Task: estimate the r2SCAN+rVV10 result for the etch step (*O)2GeF2 + H2O(g) → (*O)GeF2(OH) + *OH (H2O breaking the Ge-O back bond; once the site has reacted with 1 HF; Ge in place of the reacting Si atom) on α-cristobalite SiO2(101) surface with 4.9 single silanols/nm² (1.63 nm² supercell) (remark: charges from the smooth valence density).
Answer: Σq_Bader (gas-derived atoms, TS) 0.07 e and total QTAIM charge of the gas-derived atoms with the reaction products adsorbed 0.11 e